HfTiVS6 in P3m1 was studied in rev-vdW-DF2, where its calculated band gap equals 0.0 eV. SrLa2SnO6 in R-3 was studied in RS-DDH, where its calculated band gap equals 5.9 eV. CH7F5N6O2S in P-1 was studied in HSE06+D3(BJ), where its calculated band gap equals 5.1 eV. YAlO3 in Pnma (+1% biaxial (001) strain at constant perpendicular cell length) was studied in GGA-PBEsol, where its calculated band gap equals 5.6 eV. NbSe in P4/nmm was studied in GGA-PBEsol, where its calculated band gap equals 0.0 eV. Within r²SCAN, Ni2CuSn in Fm-3m (sheared by +1.5% between the [110] and [001] axes) is found to have a calculated band gap of 0.0 eV. Within HSEsol, fluorite-type AuAl2 (+2% biaxial (111) strain at constant perpendicular cell length) is found to have a calculated band gap of 0.0 eV. Experimentally, unstrained AuAl2 (Fm-3m) has a band gap of 0 eV (a metal, no gap). Within vdW-DF3-opt1, Sc2Rh4CdAl in P4/mmm (lattice fixed to that of Sc2Rh4TlAl) is found to have a calculated band gap of 0.0 eV. Mn5Fe2Pd7 in P4/mmm was studied in r²SCAN (remark: not the ground state), where its calculated band gap equals 0.0 eV. Pb3SnTe4 in C2/m ((001) in-plane biaxial strain of -0.5%) was studied in HSE06, where its calculated band gap equals 0.8 eV. CoCuAl in P3m1 was studied in HSE06, where its calculated band gap equals 0.0 eV. Within PBEsol0, Ga4TeSe3 in Cm (+2.4% uniaxial strain along [010], other dimensions held) is found to have a calculated band gap of 1.9 eV. Within r²SCAN+rVV10, B20 MnSi in P213 is found to have a calculated band gap of 0.0 eV. Experiment gives it a band gap of 0 eV (a metal, no gap). Co4P4Se3S in R3 (+3% biaxial (11-20) strain at constant perpendicular cell length) was studied in SCAN0, where its calculated band gap equals 2.6 eV. Within evGW@r²SCAN, LaVS4 in I41/a is found to have a calculated band gap of 2.5 eV. Rb2Hg3Sn2S8 in P-1 was studied in GGA-PBEsol, where its calculated band gap equals 1.5 eV. Experimentally, Rb2Hg3Sn2S8 (monoclinic) has a band gap of 2.4 eV.